First-principles data

Formula, Symmetry, Case, Functional, Remark, Result
gas-phase reaction Si(nBu)(OMe)3 → Si(OMe)3 + nBu, -, -, a collision-limit estimate on ωB97M-V//PBE0-D3(BJ), not checked against measurements, "log10(k∞,max/s⁻¹) at 200 °C -23.6; log10(k∞,max/s⁻¹) at 300 °C -15.9; log10(k∞,max/s⁻¹) at 400 °C -10.5"
Ruddlesden–Popper (RP) compound Sr4Ti3O10, -, "(001) film clamped to the lattice of SrVO3, space group Cmce, the ideal Ruddlesden-Popper cell's axes a ≤ b", r2SCAN+rVV10, this method missed its lab check; r2SCAN+rVV10 missed a lab check of how strain shifts anatase's soft mode, soft-mode frequency (E ∥ a) 160 cm^-1; b-axis soft-mode frequency 160 cm^-1; c-axis soft-mode frequency 194 cm^-1; fraction of the a-axis ionic permittivity due to the soft mode 0.24; relative contribution of the soft mode to the lattice dielectric constant along b 0.24; ratio of the soft-mode dielectric strength to the ionic permittivity along c 0.41
interstitial H near the interface of monoclinic HfO2(001) on amorphous SiO2, -, "3.4 Å into the amorphous SiO2 from interface 2, bonded to 1 O at charge +1, bonded to 1 Si at charge -1", TASK, one site in one model; shallow levels aren't counted; its depth differs with its charge, "preferred charge state with EF at the top of the valence band of monoclinic HfO2 1 e; charge state of lowest formation energy, Fermi level at the CBM of monoclinic HfO2 -1 e"
Sc2Pd, Fd-3m, r2SCAN structure, r2SCAN + SOC + Boltzmann transport with a constant mean free path, "not checked against measurements; it has a gap, or nearly one, in some functional, so may be no metal", "orbital MR (B ⊥ I, Bλ = 100 T nm, three-axis average) 1.3 %; orbital MR (B ⊥ I, Bλ = 1000 T nm, three-axis average) 40 %; longitudinal orbital magnetoresistance Δρ/ρ at Bℓ = 100 T nm, averaged over three axes 0.63 %; longitudinal orbital magnetoresistance Δρ/ρ at Bℓ = 1000 T nm, averaged over three axes 13 %"
"amorphous mixed oxide of indium, gallium and zinc in the atomic proportions 1:1:2", -, "18 Ga atoms, defect-free, melt-quenched sample 5", r2SCAN meta-GGA, such values missed their lab check; a learned potential made the glass, ⁷¹Ga C_Q magnitude averaged over all sites 13.4 MHz; average absolute nuclear quadrupole coupling constant (C_Q) of ⁷¹Ga for the 17 sites with 4-fold oxygen coordination 13.0 MHz
gaseous BBr3(OMe2), -, name: tribromo(dimethyl ether)boron, CCSD(T)//ωB97X-D3(BJ), not checked against measurements, first vertical ionization energy 9.57 eV; AIE 9.12 eV; adiabatic electron affinity EA_ad (anion fragments into a weakly bound complex) 2.02 eV; VDE (anion optimizes to a loose complex of fragments) 5.26 eV
amorphous InGaZnO4 with a low mass density of 5.24 g cm⁻³, -, "Ga atom (bonded to 5 O; 3.88 Å from the defect) at an O vacancy holding one H (charge -1; as H on metal; the missing O was bonded to 1 In, 1 Ga and 1 Zn; nearest metals Zn at 1.6 Å, Ga at 2.1 Å, In at 2.7 Å, In at 3.6 Å and In at 3.7 Å)", r2SCAN meta-GGA, "such values missed their lab check; a learned potential made the glass; metals trap two of the electrons, and in HSE06 such forms are almost never as stable as charge +1; includes a lasting rearrangement of the glass", C_Q(⁷¹Ga) -9.0 MHz; electric-field-gradient (EFG) asymmetry η 0.50
bare W(110), -, "reaction [C5H14NSi]* + AlMe3 → Me* + [C5H14NSi]AlMe2* (AlMe3 = trimethylaluminium) at a full inhibitor layer of (dimethylamino)trimethylsilane (bound by SiMe3(NMe2) → SiC5H14N* + ½ H2; 2.0 per nm²), 1.48 nm² cell, gas at 10 Pa", transition-state theory on optB88-vdW//r2SCAN+rVV10, "not checked against measurements; from a constrained structure, not a true saddle; with estimated vibrations", log10 of the rate constant from the adsorbed state in s⁻¹ at 250 °C 9.3